F/NH-terminated β-Si₃N₄(0001) (6.0 F/nm², 6.0 NH/nm²), etch step (*N)2(*NH)SiF + HF(g) + NH3(g) → (*N)(*NH)SiF2 + *NH + NH3(g) (HF breaking the Si-N back bond (to *N), with NH3 as the proton's relay), 1.50 nm² surface cell by HSE06-D3(BJ)//r2SCAN+rVV10 (remark: one edge is a state of the slab's back) → calculated band gap of the thin slab before the reaction step, including surface states 4.98 eV, vacuum-aligned HOMO level of the starting slab -6.93 eV, lowest unoccupied orbital energy of the initial slab on the absolute vacuum scale -1.95 eV
a-HfO₂ with OH coverage of 6.7 nm⁻², C atom (bonded to 3 H and F) of intact adsorbed CH3F, adsorbed at a surface density of 0.84 × 10¹⁴ per cm² by HSE06 ΔSCF on r2SCAN+rVV10 geometries (remark: not checked against measurements; one small patch, and a learned potential made the glass; less sure, as electrons probably drifted into a level that the hole pulls down) → ΔBE(C 1s) vs. C bonded to 3 H and F in CH₃F(g) -1.06 eV
amorphous Ga2O3, O atom (bonded to 4 Ga; to 3 Ga without the defect; 3.25 Å from the defect) at interstitial H (charge -1; as a hydroxyl; nearest metals Ga at 2.4 Å, Ga at 2.5 Å, Ga at 2.7 Å, Ga at 3.3 Å and Ga at 3.3 Å) by r²SCAN (remark: not checked against measurements; a learned potential made the glass; metals trap two of the electrons; includes a lasting rearrangement of the glass; without the cell's charged background, about 0.2 eV higher per unit of positive charge; with the core hole its sign may differ) → O 1s BE shift (initial state only) vs. mean O BE of the defect-free film -0.58 eV, initial-state oxygen 1s core-electron binding energy minus that of the same atom without the defect -0.48 eV
wurtzite CdS (P63mc) with an Cl-for-S substitution level of 2.78%, 5.5×10²⁰ per cm³, neutral dopants in a periodic supercell, lattice constants fixed at the undoped r2SCAN+rVV10 values, without SOC by r²SCAN (remark: not checked against measurements) → n/ND 1
hydroxylated α-cristobalite SiO₂(101) (single silanols, 4.9 OH/nm²), reaction O-Si(SiCl3)Cl2* + glycol → O-Si(SiCl3)Cl(OCH2CH2OH)* + HCl (co-reactant's ligand exchange; following O-H* + Si2Cl6 → O-Si(SiCl3)Cl2* + HCl; the grafted Si is bonded to one O of the surface; SiCl3 = trichlorosilyl), 1.63 nm² supercell by transition-state theory on r2SCAN+rVV10 (remark: this method missed its lab check on barriers; a higher saddle may lie on the way) → log10 of the first-order rate constant in s⁻¹ for barrier crossing from the adsorbed state at 400 °C 8.6
CCHCHCHC* dissociation to CCHCHCC* + H* on the (110) face of Al-terminated D0₂₃ (ZrAl3-type) ZrAl₃ by r2SCAN+rVV10//rev-vdW-DF2 (remark: the same calculation in rev-vdW-DF2 missed its lab check) → activation energy (Ea) relative to the adsorbed reactant state 1.13 eV
reaction Ti(CH3)2Cp2* → Ti(CH3)Cp2* + CH3* on Si/Ti-terminated Ti5Si3(0001) by RPBE//rev-vdW-DF2 (remark: this method puts whole depositions too far uphill; the program warned about an electronic state; an adsorbate's ring lies on the surface, and has nearly left its metal) → reaction energy E_rxn, non-interacting separate adsorbates -1.80 eV
Ge (germanium) (Fd-3m), nitrogen impurity on a germanium site at a pure-edge Lomer dislocation, Burgers vector 1/2⟨110⟩, line along ⟨110⟩, glide plane (001), core structure: 5/7 ring, one defect per 16.1 Å of line by r²SCAN (remark: the crystal between the cell's cores is strongly sheared) → nearest-neighbor distance of N at the dislocation core, charge state +1 2.02 Å, Löwdin Q(N), core site, charge state +1 -0.66 e, separation between the most favourable binding site and the centre of the dislocation core in charge state +1 4.5 Å, excess Voronoi volume of its most stable site in the clean dislocation core, for charge state +1 -10.7 %
monoclinic zirconia, substitutional W on the Zr site, charge +1, spin 1/2, about C1 symmetry, nucleus: O with 1 W at 1.91 Å and 2 Zr at 2.18 to 2.21 Å, 1.91 Å from the atom with the most spin by HSE → ¹⁷O hyperfine coupling (Axx + Ayy + Azz)/3 3.35 MHz, axial component of the ¹⁷O hyperfine tensor, (A∥ − A_iso)/2 -6.40 MHz, ¹⁷O nuclear quadrupole coupling e²Qq/h 2.75 MHz, electric field gradient asymmetry parameter 0.80, ∫(ρ↑ − ρ↓) dV over the atom's Voronoi cell 0.032 electrons, p-orbital spin population in the atom's PAW sphere 0.004 electrons
amorphous indium gallium zinc oxide with an atomic ratio of In:Ga:Zn = 2:3:1, O atom (bonded to 2 In and 2 Ga; 3.54 Å from the defect) at an O vacancy holding one H (charge -1; as H on metal; the missing O was bonded to 1 In, 1 Ga and 2 Zn; nearest metals Zn at 1.8 Å, Zn at 1.9 Å, Ga at 2.1 Å, In at 2.4 Å and In at 3.4 Å) by LAK on r2SCAN geometries (remark: such values missed their lab check; a learned potential made the glass; metals trap two of the electrons, and in HSE06 such forms are almost never as stable as charge +1) → NQCC C_Q for ¹⁷O 2.93 MHz
6-fold site of α-AlF₃(01-12), reaction Al(tfac)2* + F* → Al vacancy + AlF(tfac)2(g) (tfac = trifluoroacetylacetonate) at a top Al atom (originally bonded to 6 F), 1.92 nm² surface cell by HSE06-D3(BJ)//r2SCAN+rVV10 (remark: not checked against measurements; a state may be metastable) → desorption energy of the volatile etch product 5.14 eV
lone ruthenium atom on platinum (111) carrying 25% of a monolayer of nitrogen by r2SCAN+rVV10 (remark: the adatom is metastable, as it's lower once it enters or rearranges the surface; the added element's arrangement is assumed) → adatom–N bond length (shortest) at the most stable site 1.67 Å, zad − z_top(clean) at the lowest-energy site 0.86 Å, Bader charge in the most favourable adsorption site 0.76 e, size of the adatom's Hirshfeld spin moment at its lowest-energy binding site 0.89 μB
gaseous GaH3(NH3), name: amminetrihydridogallium by binary-encounter-Bethe (BEB) theory on G0W0 levels//ωB97X-D3(BJ) (remark: not checked against measurements) → electron-impact ionization rate constant (Maxwellian EEDF, Te = 2 eV) 2.7e-16 m³/s, electron-impact ionization rate constant (Maxwellian EEDF, Te = 3 eV) 2.1e-15 m³/s, electron-impact ionization rate constant (Maxwellian EEDF, Te = 5 eV) 1.2e-14 m³/s, electron-impact ionization rate constant (Maxwellian EEDF, Te = 10 eV) 5.9e-14 m³/s
O vacancy plus H close to the interface between Al₂SiO₅ and the (0001) face of GaN, 0.8 Å into amorphous Al₂SiO₅ from interface 1 (Ga face, (0001), of GaN) by HISS (remark: one site in one model; a lower structure may be missing; the passivant doesn't stay bonded at the defect; not checked against measurements) → passivation reaction energy Er (products minus reactants) using H₂ molecules as the reference, with the Fermi level halfway between the GaN band edges -0.93 eV
chlorinated α-Al₂O₃(0001) carrying 5.1 terminal Cl and 5.1 μ-OH groups per nm², reaction O-H* + ZrCl4 → O-ZrCl3* + HCl (first ligand exchange), 1.37 nm² supercell by transition-state theory on HSE06-D3(BJ)//r2SCAN+rVV10 (remark: r2SCAN+rVV10 missed its lab check on barriers) → log10 of the first-order rate constant in s⁻¹ for barrier crossing from the adsorbed state at 300 °C -3.5, log10 of the first-order rate constant in s⁻¹ for barrier crossing from the adsorbed state at 400 °C -1.1
HCOOH* → COOH* + H* on Rh(211) at an hfac precoverage of 1.7 nm⁻², 1.78 nm² cell, hfac: hexafluoroacetylacetonate by harmonic transition-state theory on r2SCAN+rVV10//rev-vdW-DF2 (remark: the same calculation in rev-vdW-DF2 missed its lab check on clean surfaces' barriers; the layer has a lower arrangement that the search missed; the search may have missed a lower arrangement of the layer; the saddle is mainly another motion than the bond's breaking; the slab's lower magnetic state isn't used) → log₁₀ of the forward rate constant kf (s⁻¹) at 200 °C 8.1, log₁₀ of the forward rate constant kf (s⁻¹) at 300 °C 8.9, log₁₀ of the forward rate constant kf (s⁻¹) at 400 °C 9.5, 300 °C reverse rate constant per site at unit coverages, log10(k/s⁻¹) 1.8